Simulation summary

compound  system  theory  remark  result
Al2O3 analogue of monolayer α-In2Se3  in a form with sixfold metals and the middle anion centred (AbCaB), on its own relaxed lattice  r2SCAN+rVV10  not checked against measurements  energy relative to the polar form -53.26 meV per 5-atom cell
an α-In2Se3-type monolayer of Ga2Se2Te (Se-Ga-Te-Ga-Se from the bottom)  in a form with sixfold metals and the middle anion off-centre, on the polar form's lattice  PBEsol  not checked against measurements; rough, as the gap is nearly or fully closed; the gap closes away from the polar form, so it's sensitive to the k-mesh; the polar form is unstable  energy relative to the polar form 3.75 meV per 5-atom cell
In2S3 analogue of monolayer α-In2Se3  at -2% biaxial strain, in a form with sixfold metals and the middle anion off-centre, on the polar form's lattice  r2SCAN  not checked against measurements  energy relative to the polar form -38.06 meV per 5-atom cell
Ga2S3 analogue of monolayer α-In2Se3  at -2% biaxial strain, in a form with sixfold metals and the middle anion off-centre, on the polar form's lattice  PBEsol  not checked against measurements  energy relative to the polar form 99.86 meV per 5-atom cell
α-In2Se3-type AlInS2Se monolayer, atomic planes S/Al/Se/In/S from bottom to top  the polar form is the one with its fourfold metal below, lowest form kept from a search in a 2×2 cell, on the polar form's lattice, space group Cm  r2SCAN+rVV10  not checked against measurements; only roughly relaxed, and may have returned to the polar or another known form  energy relative to the polar form 27.00 meV per 5-atom cell; magnitude of the electrostatic potential step across it 0.13 V; thickness between its outer atomic planes 6.75 Å
an α-In2Se3-type monolayer of Al2SeTe2 (Se-Al-Te-Al-Te from the bottom)  the polar form is the one with its fourfold metal below, in a form with sixfold metals and the middle anion centred (AbCaB), on its own relaxed lattice  LDA  not checked against measurements; rough, as the gap is nearly or fully closed; the gap closes away from the polar form, so it's sensitive to the k-mesh  energy relative to the polar form -19.84 meV per 5-atom cell
monolayer α-In2Se3-type GaInSe3 whose planes run Se, Ga, Se, In, Se from the bottom  also polar but AbBaC-stacked, relaxed at its own lattice parameter, the polar form meaning the one with its fourfold metal underneath  LDA  not checked against measurements  energy relative to the polar form 9.46 meV per 5-atom cell